Calculated properties

formula & space group & method & volume [Å³ per atom] \\
\hline
Be5CN2 & P63mc & HSE06 & 6.8 \\
Cs2RbGaOS2 & P21/c, #14 & r2SCAN & 31.0 \\
Ag6PbSnGe6Si2P12 & Cm & r2SCAN & 20.2 \\
Tl2Pb & P-3m1, #164 & r2SCAN & 30.5 \\